DFT results

- C13H6F3I2N [P212121, #19], pressurized to 6 GPa: HSE06+D3 longest I–X distance (X = first-shell neighbor) 2.075 Å, relative volume change -23.76 %
- GeH2ClI [Pna21, #33], pressurized to 8 GPa: HSE06+D3 longest I–X distance (X = first-shell neighbor) 2.510 Å, relative volume change -36.31 %
- C5H3I2N [Fmm2], at 3 GPa: HSE06+D3 longest I–X distance (X = first-shell neighbor) 2.086 Å, relative volume change -18.47 %
- RbCdInI4Br2 [C2, #5], -0.75% (001) biaxial strain: HSE longest I–X distance (X = first-shell neighbor) 2.993 Å, perpendicular strain ε_⊥ along the (001) normal 0.926 %